Calculations on Bi2Sb4SeTe8 (Cm, no. 8) ((100) plane strained biaxially by +4.5%, remaining dimensions unchanged) with r2SCAN+D3(BJ) yield a mean distance to the closest neighbouring atom of 3.013 angstrom, a shortest bond length from Sb to its first coordination sphere of 2.721 angstrom and a longest Sb bond length in the first coordination shell of 3.294 angstrom.
With DFT (PBEsol), we obtain for ordered In0.375Al0.625N (P3m1, no. 156) (shear strain of +0.75% between the [1-100] and [0001] directions) a mean distance to the closest neighbouring atom of 1.940 angstrom, a shortest bond length from Al to its first coordination sphere of 1.872 angstrom and a longest Al bond length in the first coordination shell of 1.965 angstrom.
With DFT (PBE), we obtain for a 2D sheet of calcium bromide (CaBr2) a mean distance to the closest neighbouring atom of 2.925 angstrom, a vertical distance between the top and bottom atoms of 3.119 angstrom, a lattice constant a of 4.285 angstrom and a mean Ca-site bond distance (CN = 6) of 2.925 angstrom.
Calculations on a 2D sheet of hafnium diselenide (HfSe2) (uniaxially strained in-plane by +2.4%, normal to a shortest lattice vector) with DFT (LDA) yield a mean distance to the closest neighbouring atom of 2.637 angstrom, a vertical distance between the top and bottom atoms of 3.088 angstrom, a shortest bond length from Se to its first coordination sphere of 2.637 angstrom, a longest Se bond length in the first coordination shell of 2.656 angstrom and a transverse in-plane strain ε_trans of -0.419 %.
Calculations on LiAlO2 (P4mm) (on the lattice of LiGaO2) with rev-vdW-DF2 yield a mean distance to the closest neighbouring atom of 1.896 angstrom and a mean Al-site bond distance (CN = 4) of 1.896 angstrom.
With PBE+D3(BJ), we obtain for TiSSe (P3m1, no. 156) (keeping the ZrSSe lattice) a mean distance to the closest neighbouring atom of 2.514 angstrom and a mean Ti-site bond distance (CN = 6) of 2.543 angstrom.
With DFT (PBE), we obtain for Sc5GaN6 (C2/m, no. 12) (shear strain of +3% between the [001] and [010] directions) a mean distance to the closest neighbouring atom of 2.193 angstrom, a shortest bond length from Sc to its first coordination sphere of 2.193 angstrom and a longest Sc bond length in the first coordination shell of 2.282 angstrom.
With DFT (r2SCAN), we obtain for Ta5Nb (P2/m, no. 10) ((001) plane strained biaxially by +1.5%, remaining dimensions unchanged) a mean distance to the closest neighbouring atom of 2.856 angstrom, a shortest bond length from Nb to its first coordination sphere of 2.859 angstrom and a longest Nb bond length in the first coordination shell of 2.908 angstrom.
Calculations on Fe2SiO4 (Fmm2) (+4.5% shear strain between [010] and [100]) with DFT (LDA) yield a mean distance to the closest neighbouring atom of 1.733 angstrom, a shortest bond length from Si to its first coordination sphere of 1.636 angstrom and a longest Si bond length in the first coordination shell of 1.643 angstrom.
Calculations on ZrTi2GeO8 (Cm, no. 8) (shear strain of +3% between the [100] and [010] directions) with DFT (LDA) yield a mean distance to the closest neighbouring atom of 1.904 angstrom, a shortest bond length from O to its first coordination sphere of 1.837 angstrom and a longest O bond length in the first coordination shell of 2.134 angstrom.
Calculations on MgZn13 (Fm-3c, no. 226) (keeping the NaZn13 lattice) with DFT (PBEsol) yield a mean distance to the closest neighbouring atom of 2.587 angstrom and a mean Mg-site bond distance (CN = 24) of 3.494 angstrom.
With DFT (PBE), we obtain for a 2D sheet of TiSnS4 (ε_biax = -1% in plane) a mean distance to the closest neighbouring atom of 2.478 angstrom, a vertical distance between the top and bottom atoms of 2.932 angstrom, a shortest bond length from Sn to its first coordination sphere of 2.540 angstrom and a longest Sn bond length in the first coordination shell of 2.612 angstrom.
Calculations on CaMgCd2Cl8 (P2/m, no. 10) (shear strain of +1.12% between the [010] and [100] directions) with PBE+D3(BJ) yield a mean distance to the closest neighbouring atom of 2.604 angstrom, a shortest bond length from Cd to its first coordination sphere of 2.642 angstrom and a longest Cd bond length in the first coordination shell of 2.677 angstrom.
Calculations on LiGa (Fd-3m, no. 227) with DFT (PBEsol) (remark: doubtful) yield a mean distance to the closest neighbouring atom of 2.688 angstrom, a lattice constant a of 6.207 angstrom and a mean Ga-site bond distance (CN = 8) of 2.688 angstrom. Experiment gives LiGa (Fd-3m) a = 6.2 Å (NaTl type).
Calculations on ordered InTe0.5S0.5 (Fmmm, no. 69) ((001) plane strained biaxially by +1%, remaining dimensions unchanged) with DFT (r2SCAN) yield a mean distance to the closest neighbouring atom of 2.842 angstrom, a shortest bond length from Te to its first coordination sphere of 2.828 angstrom and a longest Te bond length in the first coordination shell of 2.828 angstrom.
Calculations on a 2D sheet of WVS2Se2 (keeping the WMoS2Se2 lattice) with DFT (PBE) yield a mean distance to the closest neighbouring atom of 2.422 angstrom, a vertical distance between the top and bottom atoms of 3.396 angstrom and a mean V-site bond distance (CN = 6) of 2.432 angstrom.
With DFT (PBEsol), we obtain for La2AlNiO6 (P4/mmm, no. 123) (keeping the La2TiNiO6 lattice) a mean distance to the closest neighbouring atom of 2.080 angstrom and a mean Al-site bond distance (CN = 6) of 1.935 angstrom.
Calculations on ordered In0.5Al0.5As0.5Sb0.5 (R3m, no. 160) (keeping the InAlPSb lattice) with DFT (PBE) yield a mean distance to the closest neighbouring atom of 2.591 angstrom and a mean As-site bond distance (CN = 4) of 2.570 angstrom.
With DFT (PBEsol), we obtain for a 2D sheet of PdPtSe2S2 (uniaxial Δa/a0 = +2.25% at fixed transverse dimensions, with a the shortest lattice vector) a mean distance to the closest neighbouring atom of 2.286 angstrom, a vertical distance between the top and bottom atoms of 1.593 angstrom, a shortest bond length from Se to its first coordination sphere of 2.391 angstrom and a longest Se bond length in the first coordination shell of 2.423 angstrom.
Calculations on a 2D sheet of GaSbSeTe2 with DFT (PBEsol) yield a mean distance to the closest neighbouring atom of 2.799 angstrom, a vertical distance between the top and bottom atoms of 6.931 angstrom, a lattice constant a of 3.974 angstrom and a mean Ga-site bond distance (CN = 6) of 2.784 angstrom.
Calculations on ordered W0.5Mo0.5O3 (Pmn2_1, no. 31) ((010) plane strained biaxially by +2%, remaining dimensions unchanged) with r2SCAN+rVV10 yield a mean distance to the closest neighbouring atom of 1.781 angstrom, a shortest bond length from O to its first coordination sphere of 1.674 angstrom and a longest O bond length in the first coordination shell of 2.129 angstrom.
With DFT (PBEsol), we obtain for GeSi5C6 (Cm) (on the lattice of PbSi5C6) a mean distance to the closest neighbouring atom of 1.938 angstrom and a mean Ge-site bond distance (CN = 4) of 2.003 angstrom.
Calculations on GeSi2N4 (Pm, no. 6) ((010) plane strained biaxially by -2.25%, remaining dimensions unchanged) with DFT (PBE) yield a mean distance to the closest neighbouring atom of 1.732 angstrom, a shortest bond length from Ge to its first coordination sphere of 1.800 angstrom and a longest Ge bond length in the first coordination shell of 1.834 angstrom.
Calculations on a 2D sheet of magnesium iodide (MgI2) (uniaxially strained in-plane by -0.8%, normal to a shortest lattice vector) with DFT (PBEsol) yield a mean distance to the closest neighbouring atom of 2.898 angstrom, a vertical distance between the top and bottom atoms of 3.345 angstrom, a shortest bond length from I to its first coordination sphere of 2.898 angstrom, a longest I bond length in the first coordination shell of 2.909 angstrom and a transverse in-plane strain ε_trans of 0.220 %.
Calculations on lithium bismuthate (LiBiO3) (R-3, no. 148) (keeping the LiNbO3 lattice) with DFT (PBEsol) yield a mean distance to the closest neighbouring atom of 2.000 angstrom and a mean Bi-site bond distance (CN = 6) of 2.099 angstrom.
Calculations on InGaNAs (P3m1, no. 156) ((0001) plane strained biaxially by +2.4%, remaining dimensions unchanged) with DFT (PBEsol) yield a mean distance to the closest neighbouring atom of 2.272 angstrom, a shortest bond length from In to its first coordination sphere of 2.178 angstrom and a longest In bond length in the first coordination shell of 2.178 angstrom.
Calculations on PtAgIr3 (R3m) (on the lattice of PtAgCu3) with DFT (PBE) yield a mean distance to the closest neighbouring atom of 2.653 angstrom and a mean Ir-site bond distance (CN = 12) of 2.700 angstrom.
With DFT (PBEsol), we obtain for W4Mo3 (C2/m, no. 12) ([001] axis strained by +1.5%, remaining dimensions unchanged) a mean distance to the closest neighbouring atom of 2.728 angstrom, a shortest bond length from W to its first coordination sphere of 2.728 angstrom and a longest W bond length in the first coordination shell of 2.757 angstrom.
With DFT (PBEsol), we obtain for Pb2ZrNbO6 (P4/mmm, no. 123) ([110] axis strained by +3%, remaining dimensions unchanged) a mean distance to the closest neighbouring atom of 2.213 angstrom, a shortest bond length from Nb to its first coordination sphere of 1.983 angstrom and a longest Nb bond length in the first coordination shell of 2.078 angstrom.
With DFT (PBE), we obtain for B20 nickel monosilicide (P2_13, no. 198) ([110] axis strained by +3%, remaining dimensions unchanged) a mean distance to the closest neighbouring atom of 2.388 angstrom, a shortest bond length from Si to its first coordination sphere of 2.370 angstrom and a longest Si bond length in the first coordination shell of 2.495 angstrom.
With DFT (PBE), we obtain for RbHgF3 (Pm-3m) (+3% biaxial strain in the (001) plane, other dimensions held) a mean distance to the closest neighbouring atom of 2.542 angstrom, a shortest bond length from F to its first coordination sphere of 2.313 angstrom and a longest F bond length in the first coordination shell of 2.382 angstrom.
Calculations on NiCu3 (Pm-3m, no. 221) (keeping the PtCu3 lattice) with DFT (PBEsol) yield a mean distance to the closest neighbouring atom of 2.590 angstrom and a mean Ni-site bond distance (CN = 12) of 2.590 angstrom.